[LAK with a full core hole on r2SCAN geometries] InGaZnO4 (amorphous, quench rate = 270 K/ps), O atom (neighbours Ga at 1.85 Å (which has 4 O), Ga at 1.85 Å (4 O), In at 2.26 Å (5 O); 2.37 Å from the defect) at an O vacancy (charge +2; the missing O was bonded to 2 Ga and 1 Zn; nearest metals Ga at 2.1 Å, Ga at 2.7 Å, Zn at 2.7 Å, Ga at 3.4 Å and Zn at 3.9 Å), 1 eV broadening applied, energy calibrant: measured ZnO peak (remark: not checked against measurements; a learned potential made the glass): peak cross-section of the O K-edge absorption (1st of 2 peaks) = 1.17 Mb, peak cross-section of the O K-edge absorption (2nd of 2 peaks) = 0.55 Mb
[r2SCAN with half a core hole] amorphous gallium-zinc oxide (2:1 Ga:Zn), O atom (neighbours Ga at 1.85 Å (which has 5 O), Ga at 1.86 Å (4 O), Zn at 2.05 Å (5 O)), quenched structure 3, no defects, broadening of 1 eV, energy axis shifted so the ZnO peak matches experiment (remark: not checked against measurements; a learned potential made the glass): peak cross-section of the O K-edge absorption (1st of 3 peaks) = 0.91 Mb, peak cross-section of the O K-edge absorption (2nd of 3 peaks) = 1.25 Mb, peak cross-section of the O K-edge absorption (3rd of 3 peaks) = 0.47 Mb
[LAK with a full core hole on r2SCAN geometries] amorphous gallium-zinc oxide (1:5 Ga:Zn), mean spectrum of 8 random O atoms, quenched structure 3, no defects, broadening of 1 eV, energy axis shifted so the ZnO peak matches experiment (remark: not checked against measurements; a learned potential made the glass): peak cross-section of the O K-edge absorption (the only peak) = 1.00 Mb
[r2SCAN with a full core hole] a-In–Ga–Zn–O with cation ratio In:Ga:Zn = 1:1:2, O atom (neighbours Ga at 1.79 Å (which has 4 O), Zn at 1.97 Å (4 O), In at 2.06 Å (5 O); 2.7 Å from the defect) at an O vacancy (charge +2; the missing O was bonded to 2 Ga and 1 Zn; nearest metals Zn at 2.6 Å, Ga at 2.9 Å, Ga at 3.0 Å, Zn at 3.1 Å and Zn at 3.2 Å), 1 eV broadening applied, energy calibrant: measured ZnO peak (remark: not checked against measurements; a learned potential made the glass; includes a lasting rearrangement of the glass): peak cross-section of the O K-edge absorption (1st of 3 peaks) = 1.02 Mb, peak cross-section of the O K-edge absorption (2nd of 3 peaks) = 0.37 Mb, peak cross-section of the O K-edge absorption (3rd of 3 peaks) = 0.45 Mb
[LAK with a full core hole on r2SCAN geometries] amorphous In-Ga-Zn oxide (In:Ga:Zn = 5:1:6), mean spectrum of 8 random O atoms, defect-free, quenched sample 7, 1 eV broadening, energy scale calibrated to ZnO's measured peak (remark: not checked against measurements; a learned potential made the glass): peak cross-section of the O K-edge absorption (1st of 2 peaks) = 0.95 Mb, peak cross-section of the O K-edge absorption (2nd of 2 peaks) = 0.74 Mb
[r2SCAN with half a core hole] a-In–Ga–Zn–O with cation ratio In:Ga:Zn = 5:1:3, O atom (of a hydroxyl; neighbours In at 2.21 Å (which has 6 O), In at 2.24 Å (5 O), In at 2.37 Å (6 O); H at 0.992 Å; 0.99 Å from the defect) at interstitial H (charge +1; as a hydroxyl; nearest metals Ga at 2.5 Å, In at 2.6 Å, In at 2.6 Å, In at 2.9 Å and In at 3.1 Å), 1 eV broadening applied, energy calibrant: measured ZnO peak (remark: not checked against measurements; a learned potential made the glass): peak cross-section of the O K-edge absorption (1st of 3 peaks) = 0.94 Mb, peak cross-section of the O K-edge absorption (2nd of 3 peaks) = 1.32 Mb, peak cross-section of the O K-edge absorption (3rd of 3 peaks) = 0.49 Mb
[LAK with a full core hole on r2SCAN geometries] a-In–Ga–Zn–O with cation ratio In:Ga:Zn = 3:2:1, O atom (neighbours Ga at 1.81 Å (which has 4 O), Zn at 2.05 Å (5 O), In at 2.38 Å (6 O)), quenched structure 2, no defects, broadening of 1 eV, energy axis shifted so the ZnO peak matches experiment (remark: not checked against measurements; a learned potential made the glass): peak cross-section of the O K-edge absorption (1st of 2 peaks) = 1.13 Mb, peak cross-section of the O K-edge absorption (2nd of 2 peaks) = 0.41 Mb
[r2SCAN with half a core hole] a-In–Ga–Zn–O with cation ratio In:Ga:Zn = 2:1:3, O atom (neighbours Ga at 1.86 Å (which has 4 O), Zn at 2.02 Å (4 O), Zn at 2.04 Å (4 O), In at 2.20 Å (5 O)), quenched structure 2, no defects, broadening of 1 eV, energy axis shifted so the ZnO peak matches experiment (remark: not checked against measurements; a learned potential made the glass): peak cross-section of the O K-edge absorption (1st of 3 peaks) = 1.07 Mb, peak cross-section of the O K-edge absorption (2nd of 3 peaks) = 1.47 Mb, peak cross-section of the O K-edge absorption (3rd of 3 peaks) = 0.38 Mb
[r2SCAN with half a core hole] amorphous indium-zinc oxide (1:1 In:Zn), O atom (neighbours Zn at 1.95 Å (which has 4 O), Zn at 1.98 Å (4 O), In at 2.17 Å (5 O), In at 2.21 Å (6 O)), quenched structure 7, no defects, broadening of 1 eV, energy axis shifted so the ZnO peak matches experiment (remark: not checked against measurements; a learned potential made the glass): peak cross-section of the O K-edge absorption (1st of 3 peaks) = 0.96 Mb, peak cross-section of the O K-edge absorption (2nd of 3 peaks) = 1.13 Mb, peak cross-section of the O K-edge absorption (3rd of 3 peaks) = 0.74 Mb
[LAK with a full core hole on r2SCAN geometries] amorphous In-Ga-Zn oxide (In:Ga:Zn = 4:1:1), O atom (neighbours Zn at 1.91 Å (which has 4 O), In at 2.07 Å (5 O), In at 2.15 Å (4 O); 3.46 Å from the defect) at an O vacancy (charge 0; the missing O was bonded to 3 In and 1 Zn; nearest metals In at 1.9 Å, In at 2.2 Å, Zn at 2.5 Å, In at 2.6 Å and Ga at 3.2 Å), 1 eV broadening, energy scale calibrated to ZnO's measured peak (remark: not checked against measurements; a learned potential made the glass): peak cross-section of the O K-edge absorption (1st of 3 peaks) = 0.94 Mb, peak cross-section of the O K-edge absorption (2nd of 3 peaks) = 0.81 Mb, peak cross-section of the O K-edge absorption (3rd of 3 peaks) = 0.49 Mb
[r2SCAN with a full core hole] amorphous Ga-Zn oxide (Ga:Zn = 1:2), O atom (neighbours Ga at 1.84 Å (which has 4 O), Zn at 1.91 Å (3 O), Zn at 1.92 Å (4 O); 3.41 Å from the defect) at an O vacancy (charge +2; the missing O was bonded to 1 Ga and 3 Zn; nearest metals Zn at 2.3 Å, Zn at 2.8 Å, Zn at 3.3 Å, Zn at 3.3 Å and Zn at 3.6 Å), 1 eV broadening, energy scale calibrated to ZnO's measured peak (remark: not checked against measurements; a learned potential made the glass; includes a lasting rearrangement of the glass): peak cross-section of the O K-edge absorption (1st of 4 peaks) = 1.40 Mb, peak cross-section of the O K-edge absorption (2nd of 4 peaks) = 0.65 Mb, peak cross-section of the O K-edge absorption (3rd of 4 peaks) = 0.51 Mb, peak cross-section of the O K-edge absorption (4th of 4 peaks) = 0.55 Mb
[LAK with a full core hole on r2SCAN geometries] amorphous indium-gallium oxide (1:1 In:Ga), O atom (neighbours Ga at 1.80 Å (which has 4 O), In at 2.05 Å (5 O), In at 2.21 Å (6 O)), quenched structure 8, no defects, broadening of 1 eV, energy axis shifted so the ZnO peak matches experiment (remark: not checked against measurements; a learned potential made the glass): peak cross-section of the O K-edge absorption (1st of 3 peaks) = 0.89 Mb, peak cross-section of the O K-edge absorption (2nd of 3 peaks) = 0.92 Mb, peak cross-section of the O K-edge absorption (3rd of 3 peaks) = 0.65 Mb